Calculated properties

DFT (PBEsol) run on HfNb₅Pd₂ (Immm), +1% biaxial strain in the (100) plane (remark: without LO-TO splitting) finished: highest zone-center phonon frequency = 220 cm-1
PET-OMat-S (machine-learned potential) run on RhSi₂Ti₂ (P4/mbm) finished: formation energy = -0.91 eV/atom
r2SCAN meta-GGA run on CClO₂Si (C2/m) (remark: doubtful) finished: mean electron effective mass = 7.57 m_e
PET-OMat-S+D3(BJ) (machine-learned potential) run on Ga₅InSb₇Tl (R3m) finished: elastic constant C44 = 20.26 GPa, Poisson's ratio (Hill average) = 0.282, longitudinal speed of sound in a polycrystal = 3.635 km/s, transverse speed of sound in a polycrystal = 2.001 km/s, elastic Debye temperature = 211.8 K